Compound  Space group  Theory  Volume [Å³/atom]
Cd2Zn3Se4Te  Imm2, orthorhombic  r²SCAN+D4  26.0